Calculated properties

Si on Hf's site next to interstitial F in monoclinic HfO2 (P21/c) was studied in HSE06 (remark: Si_Hf–F_i(+2) can rearrange into a lower defect; Si_Hf–F_i can rearrange into a lower defect; the host may rearrange around Si_Hf–F_i(+2); F_i(+1) can rearrange into a lower defect; F_i can rearrange into a lower defect), where its binding energy (positive if they attract) (Si_Hf(+1) + F_i(+1) → Si_Hf–F_i(+2)) equals 0.32 eV.

Within r2SCAN, the complex formed by magnesium on the zirconium site and aluminum on the zirconium site (Mg_{Zr}–Al_{Zr}) in monoclinic zirconia (remark: the host may rearrange around Al_Zr–Mg_Zr(-1)) is found to have a binding energy (positive if they attract) (Al_Zr(-1) + Mg_Zr(0) → Al_Zr–Mg_Zr(-1)) of 1.05 eV.

Within PBE0, the complex formed by magnesium on the silicon site and magnesium on the silicon site (Mg_{Si}–Mg_{Si}) in alpha-quartz silica (#154) (remark: Mg_Si–Mg_Si(-4) may not be converged; Mg_Si–Mg_Si can rearrange into a lower defect) is found to have a binding energy (positive if they attract) (Mg_Si(-2) + Mg_Si(-2) → Mg_Si–Mg_Si(-4)) of -2.75 eV.

Mg on Hf's site next to Y on Zr's site in HfZrO4 (Pc) (an ordered alloy) was studied in HSE06, where its binding energy (positive if they attract) (Mg_Hf(-2) + Y_Zr(-1) → Mg_Hf–Y_Zr(-3)) equals -0.24 eV.